Crystal & Space group & System & Theory & Calculated E$_{gap}$ [eV] \\
\hline
rhombohedral Ca1 La2 O6 Sn1 & R3, #146 & keeping the PbLa$_{2}$SnO$_{6}$ lattice & EV93 & 3.74 \\